Calculated properties

r²SCAN predicts that AgCr2K3O8 (space group No. 164) has a ΔE(VB1–VB2) of 0.00 eV.
r²SCAN gives ScCuAl2 (space group Cmcm) an elastic tensor component C11 of 195 GPa, an elastic tensor component C12 of 42.2 GPa, an elastic tensor component C13 of 94.8 GPa, an elastic tensor component C22 of 211 GPa, an elastic tensor component C23 of 54.3 GPa and an elastic tensor component C33 of 158 GPa.
r²SCAN gives As2BeSr (space group No. 42) an imaginary part of the interband dielectric function at 0.5 eV of 27, an imaginary part of the interband dielectric function at 0.75 eV of 27, an imaginary part of the interband dielectric function at 1 eV of 21, an imaginary part of the interband dielectric function at 1.25 eV of 7.4, an imaginary part of the interband dielectric function at 1.5 eV of 4.0 and an imaginary part of the interband dielectric function at 2 eV of 5.2.
r²SCAN predicts that AgMnS4Zn2 (space group No. 121) has a mean net atomic charge of Ag from Bader analysis of 0.46 e, a mean net atomic charge of Zn from Bader analysis of 0.96 e, a mean net atomic charge of Mn from Bader analysis of 1.26 e and a mean net atomic charge of S from Bader analysis of -0.91 e.
r²SCAN predicts that AgGa2SrZn (space group No. 119) has a ħω_p of 5.66 eV, a Fermi velocity vF (rms) of 7.57 ×10⁵ m/s, a figure of merit ρ0λ of 12.6 ×10⁻¹⁶ Ω m², a minimum plasma energy ħω_p of 5.34 eV, a Drude plasma energy (maximum over directions) of 6.26 eV and a resistivity × MFP along the best axis of 11.9 ×10⁻¹⁶ Ω m².
r²SCAN predicts that ordered MgGa0.5Al0.5 (space group No. 11) has a shortest Ga–Al bond length of 2.56 angstrom, a shortest Mg–Ga bond length of 2.77 angstrom and a shortest Mg–Al bond length of 2.80 angstrom.
HSE gives Mo2O6V (space group No. 136) a calculated band gap of 0.00 eV.
r²SCAN gives L10 manganese aluminum a resistivity–mean free path product along the worst axis of 22.3 ×10⁻¹⁶ Ω m².
r²SCAN gives AlPd3Zn2 (space group No. 65) a Re εr at 633 nm wavelength of -8.6 and an ε″(633 nm) of 4.6.
r²SCAN predicts that Au3InMg2Sr3 (space group No. 38) has an absolute value of the nuclear quadrupole coupling constant of indium of 59.9 MHz and a max. NQR freq. (In) of 9.97 MHz.
r²SCAN predicts that Al2Ba3In3 (space group No. 63) has a mean imaginary part of the interband dielectric function from 800 to 2500 nm of 23.
r2SCAN+rVV10 predicts that Ce3InS8Tl4 (space group No. 166) has a mean atomic volume of 27.1 A^3/atom.
r²SCAN predicts that BaInRhSr2 (space group No. 123) has a m(Ba) of 0.16 μ_B and a m(Rh) of 0.08 μ_B.
r2SCAN+rVV10 predicts that IrLa4Se3 (space group No. 65) has a ρ_calc of 7.23 g/cm³.
r²SCAN gives Ca2S3Sr (space group No. 71) a number of 3p electrons per sulfur atom in filled states of 5.5 and a sulfur 3p band centre (filled states only, valence band top at zero) of -1.29 eV.
r²SCAN predicts that Rh4PdAl5 (space group P4/mmm) has a ħω_p of 4.29 eV, a Fermi velocity vF (rms) of 6.19 ×10⁵ m/s, a figure of merit ρ0λ of 18.6 ×10⁻¹⁶ Ω m², a minimum plasma energy ħω_p of 4.09 eV, a Drude plasma energy (maximum over directions) of 4.67 eV and a resistivity × MFP along the best axis of 18.0 ×10⁻¹⁶ Ω m².